Computed values

AM05 predicts that the (110) surface of cesium tungsten bromide (Cs₂WBr₆) (Fm3̄m, no. 225) (11.2 Å thick film) has a surface energy σ of 0.11 J/m^2.
r2SCAN gives the (110) surface of CsTiSeS2 (P-1) (13.7 Å film) (remark: doubtful: it includes the strain energy of another functional's geometry) a surface energy σ of 0.64 J/m^2.
HSE06 gives the (10-10) surface of BaO (P63/mmc) (7.8 Å film) a surface energy σ of 0.45 J/m^2.
EAM (force field) gives intermetallic Mg₄Co(001) (C2/c, no. 15) (3.9 Å thick film) a surface energy σ of 0.57 J/m^2.
PBEsol gives intermetallic Ta₂Rh₃(010) (Fdd2, no. 43) (9.8 Å thick film) a surface energy σ of 3.02 J/m^2.
r²SCAN+D3(BJ) predicts that the (111) surface of L12 ZrPt3 (Pm-3m) (4.6 Å film) has a surface energy σ of 2.29 J/m^2.
HSE06 predicts that the (001) surface of francium vanadium telluride (FrVTe₂) (C2/c, no. 15) (11.3 Å thick film) (remark: doubtful: it includes the strain energy of another functional's geometry) has a surface energy σ of 0.32 J/m^2.
PBEsol+D3(BJ) predicts that the (100) surface of SrLaAgSe3 (P21/m) (15.3 Å film) (remark: doubtful: it includes the strain energy of another functional's geometry) has a surface energy σ of 1.15 J/m^2.
HSE06 gives K₂MgGeSe₄(001) (I4̄2m, no. 121) (10.0 Å thick film) a surface energy σ of 0.76 J/m^2.
PBEsol gives the (110) surface of hafnium zirconium tantalum silicide (Hf₂ZrTaSi₂) (Fmm2, no. 42) (6.7 Å thick film) a surface energy σ of 2.52 J/m^2.
HSE12s gives intermetallic Co₂AgCu₂Al₅(010) (Cm, no. 8) (4.0 Å thick film) (remark: doubtful: it includes the strain energy of another functional's geometry) a surface energy σ of 1.45 J/m^2.
HSE06 gives intermetallic BaPtZnIn(112̄0) (R3m, no. 160) (9.0 Å thick film) (remark: doubtful: it includes the strain energy of another functional's geometry) a surface energy σ of 0.69 J/m^2.
vdW-DF2 gives intermetallic PtCuAl(112̄0) (P3̄m1, no. 164) (4.2 Å thick film) (remark: doubtful: it includes the strain energy of another functional's geometry) a surface energy σ of 0.86 J/m^2.
PET-OMat-S (machine-learned potential) gives CoPSe(100) (P2₁/c, no. 14) (16.6 Å thick film) a surface energy σ of 0.50 J/m^2.
r2SCAN gives intermetallic Fe₂Co₃Pt₅(110) (P4/mmm, no. 123) (5.7 Å thick film) a surface energy σ of 2.19 J/m^2.
PBEsol predicts that α-GaBr₂(001) (5.0 Å thick film) has a surface energy σ of 0.03 J/m^2.